Calculated properties

| Formula | Space group | Case | Theory | Energy of formation with atoms fixed at their unrelaxed positions [eV] | Change in total magnetic moment [μ_B] |
|---|---|---|---|---|---|
| LaPtIn | P6̄2m, hexagonal | neutral vacancy on the platinum sublattice, 1a site (0, 0, 0), Pt-rich conditions | DFT (r2SCAN) | 2.56 | 0.0 |
| tetragonal YOF | - | neutral vacancy on the yttrium sublattice, μ_Y at the Y-rich limit | DFT (r2SCAN) | 15.72 | 1 |